a shorted capacitor of polar (Pca21) HfO2 (001) between Mo(110) electrodes, 8 cation planes thick, bcc Mo strained to fit the film, abrupt single-domain model, polarization counted from cubic fluorite, with 1/2 H added for each outermost cation at its top interface, polarized away from the top interface by PBEsol with a finer k-mesh on r2SCAN+rVV10 geometries (remark: the same calculation in HSE06 missed its lab check) -> electron barrier (interface that the polarization points away from) 1.55 eV, electron barrier (interface that the polarization points toward) 2.09 eV, hole barrier (interface that the polarization points away from) 2.86 eV, hole barrier (interface that the polarization points toward) 2.31 eV
MFM capacitor at V = 0 (film: Pca21 Hf0.5Zr0.5O2 (001), both electrodes: TaN (111) with Ta termination), 8 cation planes thick, ordered alloy, rock-salt TaN strained to fit the film, abrupt single-domain model, polarization counted from cubic fluorite, with 1/2 O removed and 1/2 F added for each outermost cation at its top interface, polarized away from the top interface by PBEsol on r2SCAN+rVV10 geometries (remark: the same calculation in HSE06 missed its lab check) -> electron barrier (interface that the polarization points away from) 0.99 eV, electron barrier (interface that the polarization points toward) 1.50 eV, hole barrier (interface that the polarization points away from) 3.07 eV, hole barrier (interface that the polarization points toward) 2.56 eV
orthorhombic (Pca2_1) Hf0.5Zr0.5O2(001) ferroelectric capacitor with W(110) electrodes at zero bias, film thickness 8 cation layers, ordered cations, bcc W constrained to the film's in-plane lattice, abrupt junctions, one domain, P vs. cubic fluorite, top interface fully Al-substituted in its last cation plane and deficient by 1/2 O per cation of that plane, P towards the substituted interface by LDA on r2SCAN+rVV10 geometries (remark: the same calculation in HSE06 missed its lab check) -> electron barrier (interface that the polarization points toward) 1.32 eV
a shorted capacitor of polar (Pca21) HfO2 (111) between Ru(0001) electrodes, 6 cation planes thick, hcp Ru strained to fit the film, abrupt single-domain model, polarization counted from cubic fluorite, with 1/2 O removed and 1/2 N added for each outermost cation at its top interface, polarized away from the top interface by RPBE on r2SCAN+rVV10 geometries (remark: the same calculation in HSE06 missed its lab check) -> electron barrier (interface that the polarization points away from) 1.88 eV, electron barrier (interface that the polarization points toward) 2.16 eV, hole barrier (interface that the polarization points away from) 2.67 eV, hole barrier (interface that the polarization points toward) 2.39 eV